Relaxed structures from a DFT study of these cases:
- As in place of one Ru atom in the top plane of the Ru(10-11) surface
- As in place of one Ru atom 0.3 Å below the Ru(10-11) surface
- As in place of one Ru atom 2.3 Å below the Ru(10-11) surface
- As in place of one Ru atom 4.4 Å below the Ru(10-11) surface

They can include metastable forms, forms that only their symmetry keeps from distorting, and reference structures, such as a clean host or a free molecule. Many lattices were held, and may come from another functional. Learned potentials proposed many of the starting structures, and made any amorphous part.

A slab (1 As and 59 Ru atoms), relaxed in rev-vdW-DF2 with the first 20 atoms held:
60
Lattice="8.3445 0 0 -2.6488 7.9129 0 0 0 24.1" pbc="T T F"
Ru 7.756 1.501 5.5
Ru 5.557 3.083 5.5
Ru 3.358 4.666 5.5
Ru 1.16 6.248 5.5
Ru -1.039 7.831 5.5
Ru 4.023 0.952 5.843
Ru 1.825 2.535 5.843
Ru -0.374 4.117 5.843
Ru 5.772 5.7 5.843
Ru 3.573 7.283 5.843
Ru 5.997 1.376 7.556
Ru 3.798 2.958 7.556
Ru 1.6 4.541 7.556
Ru -0.599 6.123 7.556
Ru 5.547 7.706 7.556
Ru 2.264 0.827 7.899
Ru 0.066 2.41 7.899
Ru 6.212 3.992 7.899
Ru 4.013 5.575 7.899
Ru 1.814 7.158 7.899
Ru 4.24 1.251 9.621
Ru 2.039 2.832 9.62
Ru -0.159 4.418 9.621
Ru 5.988 5.994 9.617
Ru 3.784 7.581 9.616
Ru 0.505 0.7 9.966
Ru 6.652 2.285 9.961
Ru 4.451 3.866 9.957
Ru 2.254 5.448 9.957
Ru 0.055 7.033 9.961
Ru 2.479 1.118 11.664
Ru 0.274 2.705 11.664
Ru 6.429 4.292 11.667
Ru 4.224 5.867 11.67
Ru 2.03 7.458 11.667
Ru 7.091 0.574 12.009
Ru 4.888 2.164 12.026
Ru 2.693 3.741 12.025
Ru 0.502 5.321 12.026
Ru -1.705 6.905 12.008
Ru 0.71 0.984 13.725
Ru 6.863 2.571 13.752
Ru 4.665 4.164 13.761
Ru 2.47 5.744 13.762
Ru 0.261 7.322 13.752
Ru 3.156 2.021 14.047
Ru 0.917 3.633 14.047
Ru 5.326 0.447 14.098
Ru -1.265 5.191 14.099
Ru 4.881 6.778 14.082
Ru 7.31 0.902 15.743
Ru -1.463 7.217 15.743
Ru 5.136 2.487 15.756
Ru 2.939 4.08 15.776
Ru 0.73 5.658 15.756
Ru 5.337 5.064 16.024
Ru 3.111 6.666 16.024
Ru 3.593 0.327 16.053
Ru -0.827 3.509 16.053
As 1.414 1.963 16.155

A slab (1 As and 59 Ru atoms), relaxed in rev-vdW-DF2 with the first 20 atoms held:
60
Lattice="8.3445 0 0 -2.6488 7.9129 0 0 0 24.1" pbc="T T F"
Ru 7.756 1.501 5.5
Ru 5.557 3.083 5.5
Ru 3.358 4.666 5.5
Ru 1.16 6.248 5.5
Ru -1.039 7.831 5.5
Ru 4.023 0.952 5.843
Ru 1.825 2.535 5.843
Ru -0.374 4.117 5.843
Ru 5.772 5.7 5.843
Ru 3.573 7.283 5.843
Ru 5.997 1.376 7.556
Ru 3.798 2.958 7.556
Ru 1.6 4.541 7.556
Ru -0.599 6.123 7.556
Ru 5.547 7.706 7.556
Ru 2.264 0.827 7.899
Ru 0.066 2.41 7.899
Ru 6.212 3.992 7.899
Ru 4.013 5.575 7.899
Ru 1.814 7.158 7.899
Ru 4.238 1.249 9.62
Ru 2.04 2.835 9.625
Ru -0.161 4.415 9.62
Ru 5.988 5.996 9.614
Ru 3.785 7.582 9.614
Ru 0.51 0.708 9.962
Ru 6.652 2.287 9.96
Ru 4.452 3.864 9.956
Ru 2.251 5.448 9.956
Ru 0.057 7.034 9.96
Ru 2.481 1.125 11.665
Ru 0.279 2.71 11.665
Ru 6.413 4.284 11.68
Ru 4.228 5.875 11.664
Ru 2.027 7.441 11.68
Ru 7.096 0.581 12.012
Ru 4.892 2.154 12.015
Ru 2.694 3.743 12.012
Ru 0.49 5.323 12.015
Ru -1.701 6.914 12.012
Ru 4.66 4.174 13.723
Ru 2.479 5.744 13.724
Ru 0.719 0.999 13.759
Ru 6.846 2.574 13.761
Ru 0.267 7.309 13.762
Ru 5.331 0.439 14.089
Ru 3.114 2.008 14.061
Ru 0.915 3.591 14.061
Ru -1.277 5.195 14.089
Ru 4.882 6.783 14.062
Ru 7.308 0.915 15.758
Ru 5.137 2.476 15.767
Ru 0.717 5.658 15.767
Ru -1.453 7.221 15.757
As 2.904 4.035 15.934
Ru 3.581 0.305 16.032
Ru 1.358 1.887 16.044
Ru -0.848 3.493 16.032
Ru 5.314 5.125 16.044
Ru 3.173 6.667 16.044

A slab (1 As and 59 Ru atoms), relaxed in rev-vdW-DF2 with the first 20 atoms held:
60
Lattice="8.3445 0 0 -2.6488 7.9129 0 0 0 24.1" pbc="T T F"
Ru 7.756 1.501 5.5
Ru 5.557 3.083 5.5
Ru 3.358 4.666 5.5
Ru 1.16 6.248 5.5
Ru -1.039 7.831 5.5
Ru 4.023 0.952 5.843
Ru 1.825 2.535 5.843
Ru -0.374 4.117 5.843
Ru 5.772 5.7 5.843
Ru 3.573 7.283 5.843
Ru 5.997 1.376 7.556
Ru 3.798 2.958 7.556
Ru 1.6 4.541 7.556
Ru -0.599 6.123 7.556
Ru 5.547 7.706 7.556
Ru 2.264 0.827 7.899
Ru 0.066 2.41 7.899
Ru 6.212 3.992 7.899
Ru 4.013 5.575 7.899
Ru 1.814 7.158 7.899
Ru 4.226 1.247 9.633
Ru 2.046 2.842 9.621
Ru -0.159 4.404 9.633
Ru 5.981 5.997 9.61
Ru 3.788 7.576 9.61
Ru 0.507 0.704 9.96
Ru 6.65 2.281 9.958
Ru 4.455 3.869 9.963
Ru 2.255 5.453 9.963
Ru 0.052 7.03 9.958
Ru 2.493 1.131 11.651
Ru 0.281 2.722 11.651
Ru 6.425 4.289 11.672
Ru 4.233 5.881 11.671
Ru 2.028 7.454 11.672
Ru 7.081 0.572 12.002
Ru 4.897 2.166 12.014
Ru 2.699 3.75 12.025
Ru 0.499 5.331 12.014
Ru -1.705 6.897 12.002
As 0.695 0.966 13.763
Ru 6.833 2.6 13.766
Ru 4.681 4.148 13.767
Ru 2.448 5.756 13.767
Ru 0.297 7.304 13.766
Ru 5.343 0.448 14.084
Ru 3.134 2.041 14.092
Ru 0.941 3.62 14.092
Ru -1.271 5.209 14.084
Ru 4.846 6.732 14.087
Ru 7.319 0.929 15.755
Ru 5.129 2.468 15.764
Ru 2.903 4.033 15.765
Ru 0.713 5.648 15.764
Ru -1.442 7.235 15.754
Ru 3.596 0.312 16.036
Ru -0.846 3.508 16.036
Ru 5.319 5.077 16.043
Ru 3.127 6.656 16.044
Ru 1.387 1.927 16.079

A slab (1 As and 59 Ru atoms), relaxed in rev-vdW-DF2 with the first 20 atoms held:
60
Lattice="8.3445 0 0 -2.6488 7.9129 0 0 0 24.1" pbc="T T F"
Ru 7.756 1.501 5.5
Ru 5.557 3.083 5.5
Ru 3.358 4.666 5.5
Ru 1.16 6.248 5.5
Ru -1.039 7.831 5.5
Ru 4.023 0.952 5.843
Ru 1.825 2.535 5.843
Ru -0.374 4.117 5.843
Ru 5.772 5.7 5.843
Ru 3.573 7.283 5.843
Ru 5.997 1.376 7.556
Ru 3.798 2.958 7.556
Ru 1.6 4.541 7.556
Ru -0.599 6.123 7.556
Ru 5.547 7.706 7.556
Ru 2.264 0.827 7.899
Ru 0.066 2.41 7.899
Ru 6.212 3.992 7.899
Ru 4.013 5.575 7.899
Ru 1.814 7.158 7.899
Ru 4.234 1.254 9.622
Ru 2.055 2.842 9.588
Ru -0.155 4.433 9.588
Ru 5.991 5.994 9.622
Ru 3.794 7.588 9.632
Ru 0.501 0.684 9.955
Ru 6.636 2.274 9.955
Ru 4.455 3.878 9.961
Ru 2.261 5.459 9.965
Ru 0.065 7.038 9.962
Ru 2.507 1.101 11.685
As 0.292 2.724 11.656
Ru 6.395 4.309 11.684
Ru 4.239 5.864 11.669
Ru 2.017 7.464 11.67
Ru 7.085 0.568 12.016
Ru 4.899 2.162 12.024
Ru 2.713 3.752 12.029
Ru 0.499 5.346 12.029
Ru -1.702 6.914 12.024
Ru 0.726 0.976 13.798
Ru 6.843 2.579 13.797
Ru 4.671 4.162 13.777
Ru 2.461 5.735 13.758
Ru 0.267 7.331 13.778
Ru 5.322 0.437 14.088
Ru 3.123 2.024 14.094
Ru 0.943 3.626 14.115
Ru -1.268 5.184 14.095
Ru 4.872 6.767 14.088
Ru 5.136 2.482 15.739
Ru -1.473 7.24 15.739
Ru 7.313 0.883 15.75
Ru 2.93 4.065 15.768
Ru 0.728 5.649 15.768
Ru 3.575 0.328 16.048
Ru 5.324 5.076 16.048
Ru 3.116 6.647 16.044
Ru 1.375 1.91 16.06
Ru -0.823 3.49 16.06
